Calculated properties

formula & space group & case & functional & remark & result \\
\hline
bilayer of a-SiO$_{2}$ on top of a-InGaZnO$_{4}$ & - & Ga atom (bonded to 5 O at 1.87 to 2.07 Å; bonded to the added O; 2.9 Å into the amorphous InGaZnO4 from the interface) at interstitial O (charge -2; 4.4 Å into the amorphous InGaZnO4 from the interface) in a stack & r²SCAN ΔSCF on HSE06 geometries & atoms' shifts narrowly missed their lab check; one small model of the interface; atoms move off their sites & change in the same atom's Ga 2p binding energy on introducing the defect -0.90 eV \\
TaN(001)/m-HfO$_{2}$(001)/TaN(001) stack & - & Ta atom (bonded to 5 N at 2.06 to 2.38 Å; 2.1 Å from the defect's centre; in the electrode's outer plane) at an O vacancy (1.9 Å into the monoclinic HfO2(001) from the electrode's outer plane) in a stack & r²SCAN ΔSCF & atoms' shifts narrowly missed their lab check; one small model of the interface; the stack has a lower, rebuilt form; atoms move off their sites & Ta 4f binding-energy shift from gaseous TaF$_{5}$ (Fermi-level reference for the solid, vacuum-level reference for the gas) -11.97 eV; E$_{B}$(Ta 4f) − mean E$_{B}$(Ta 4f, defect-free electrode interior) -0.03 eV \\
polar orthorhombic (Pca21) ZrO2 with Nd on 6.25% of the cation sites and compensating vacancies on 1.56% of the O sites & - & (001) film at 0% biaxial strain, one quasi-random Zr30Nd2O63 cell & HSE06 on r²SCAN+rVV10 geometries & not checked against measurements; 4f levels left out & calculated band gap (counting any defect levels) 4.82 eV \\
beta-Ga2O3 & C2/m & Mo on Ga's site, on the Ga site with 6 O neighbours at a mean 2.00 Å, net spin 2 μB at charge +1 and 3 μB at charge 0 & DFT-HSE06 & the host also self-traps holes; such energies were too low in their lab check & E$_{em}$^vert (h⁺ capture, initial q = 0) 2.16 eV; Franck-Condon photoionization energy for hole release from charge +1 4.14 eV \\
the reaction CH3N* → CH3* + N* on Mo/Si-terminated tetragonal MoSi2(110) & - & - & RPBE//rev-vdW-DF2 & - & activation energy from the adsorbed reactant 1.64 eV \\
gas-phase TS for protolytic formation of Ga(C$_{2}$H$_{5}$)$_{2}$(PH$_{2}$) from Ga(C$_{2}$H$_{5}$)$_{3}$ and PH$_{3}$ with release of C$_{2}$H$_{6}$ & - & singlet pathway & ωB97X-D3(BJ) & - & absolute value of the imaginary frequency 1333 cm⁻¹; length of the additional Ga-H bond between the two reactants 1.73 angstrom; Ga-H Mayer bond order (extra bond between the reactants) 0.22; Σq_Hirshfeld (atoms of reactant 1) 0.03 e \\
rutile GeO2 & P42/mnm & Ru on Ge's site & r²SCAN with HSE06 band edges & a further charge may be stable & highest stable charge q 2 e; q$_{min}$ (lowest stable charge state) -1 e \\
hydroxylated m-HfO$_{2}$(-111) surface with terminal OH, bridging OH and H$_{2}$O coverages of 2.3, 2.3 and 2.3 nm⁻² & - & Cl atom (bonded to Hf of the surface; accepting 3 H bonds from O) of reacted HCl (split into Cl (on Hf) and H (on O)), surface concentration Γ = 0.76 nm⁻² & HSE06 ΔSCF on r²SCAN+rVV10 geometries & not checked against measurements; other products may be lower & ΔBE(Cl 2p3/2) vs. Cl bonded to H in HCl(g) -4.03 eV \\
cubic Y$_{2}$O$_{3}$ & Ia-3, cubic & Zn replacing Y ($\mathrm{Zn_{Y}}$), charge +2, spin 3/2, on the Y site with 6 O at a mean 2.28 Å, about C3 symmetry, nucleus: Y with 6 O at 2.22 to 2.33 Å, 2.3 Å from the atom with the most spin, mean of 3 alike & PBEsol on HSE06 geometries & a lower, rearranged state exists; the ground state is unsure & N↑ − N↓ in the atom's Voronoi cell -0.007 electrons \\
tetragonal SrTiO$_{3}$ & - & Pd replacing Ti ($\mathrm{Pd_{Ti}}$), charge -1, spin 1/2, about C1 symmetry, nucleus: Sr with 12 O at 2.56 to 2.90 Å, 3.39 Å from the atom with the most spin & r²SCAN on HSE06 geometries & some of the distortion may be the host's own; the isotropic part lacks core polarization & isotropic HFC of ⁸⁷Sr 0.81 MHz; axial hyperfine constant b(⁸⁷Sr) (with A∥ = a + 2b) -0.03 MHz \\
MgO & Fm-3m, cubic & Pb replacing Mg ($\mathrm{Pb_{Mg}}$), charge state +2, free-carrier scattering neglected & HSE06 (partly with r²SCAN force constants) + T-matrix and Boltzmann transport & the same calculation in r2SCAN missed its lab check on dopants that give free carriers; the defect's scattering is probably a little low & phononic thermal conductivity at 300 K with 1 × 10¹⁷ defects per cubic centimeter 54.8 W m⁻¹ K⁻¹; κ$_{L}$ at 300 K with 1 × 10¹⁸ defects/cm³ 54.3 W m⁻¹ K⁻¹; κ$_{ph}$ (T = 300 K, n$_{def}$ = 1 × 10¹⁹ cm⁻³) 50.4 W m⁻¹ K⁻¹; lattice heat conductivity for 1 × 10²⁰ defects per cubic centimetre at 300 K 34.5 W m⁻¹ K⁻¹; phonon thermal conductivity at 300 K and a defect density of 1 × 10²¹ cm⁻³ 12.2 W m⁻¹ K⁻¹ \\
zinc-blende GaP & F-43m, cubic & P-on-Ga antisite ($\mathrm{P_{Ga}}$), charge -1, spin 1/2, about C3v symmetry, nucleus: P with 3 P at 2.29 to 2.30 Å, part of the defect and with the most spin & DFT-HSE06 & the isotropic part lacks core polarization & ³¹P isotropic hyperfine interaction a$_{iso}$ 1996 MHz; b(³¹P) (A∥ = a + 2b) 100 MHz \\
MoN & Pnma, orthorhombic & Pd replacing N ($\mathrm{Pd_{N}}$), rich limits from the elemental reference phases or the onset of spontaneous vacancy formation, neglecting secondary compound phases & RPBE on r²SCAN geometries & not checked against measurements; the perfect host can distort, which makes this less sure & solution energy of Pd under Mo-rich conditions, relative to bulk Pd 4.67 eV; solution energy of Pd under N-rich conditions, relative to bulk Pd 5.11 eV \\
amorphous ternary oxide containing indium and zinc in a mole ratio of 1 to 1 & - & O atom (bonded to 2 In and 2 Zn; 3.95 Å from the defect) at interstitial H (charge +1; as a hydroxyl; nearest metals In at 2.6 Å, In at 2.7 Å, In at 2.8 Å, Zn at 3.0 Å and In at 3.1 Å) & DFT-r2SCAN & not checked against measurements; a learned potential made the glass; without the cell's charged background, about 0.2 eV higher per unit of positive charge; with the core hole its sign may differ & initial-state O 1s binding energy relative to the average for oxygen in the defect-free film -0.33 eV; initial-state contribution to the O 1s binding energy shift, referenced to the same atom with no defect present 0.14 eV \\
HfZrO$_{4}$ & Pc, monoclinic & N replacing O complexed with Ta replacing Hf ($\mathrm{N_{O}}$–$\mathrm{Ta_{Hf}}$), polar orthorhombic phase, Hf and Zr in alternate (001) planes, charge -1, spin 1/2, on the O site with 2 Hf and 2 Zr at a mean 2.19 Å, about C1 symmetry, nucleus: N with 1 Ta at 2.03 Å, 2 Zr at 2.09 to 2.19 Å and 1 Hf at 2.21 Å, part of the defect, 2.03 Å from the atom with the most spin & DFT-HSE06 & - & isotropic part of the nitrogen-14 hyperfine tensor -2.30 MHz; ¹⁴N dipolar HFCC A$_{dip}$ (A∥ = A$_{iso}$ + 2A_dip) 1.08 MHz; e²Qq/h (¹⁴N) 0.87 MHz; quadrupolar asymmetry parameter η$_{Q}$ 0.66; N↑ − N↓ in the atom's Voronoi cell 0.018 electrons; local s-channel spin population (PAW-sphere projection) -0.001 electrons \\
initially clean monoclinic WO$_{3}$(001) with 1.8 HF per nm² adsorbed & - & reaction HF(g) → HF(surface, split or whole), surface area of 1.08 nm² per cell & r²SCAN+rVV10 & not checked against measurements & mean reaction energy between zero coverage and this coverage -1.08 eV; avg. reaction energy, initial coverage 0.9 nm⁻², final coverage as stated -1.29 eV \\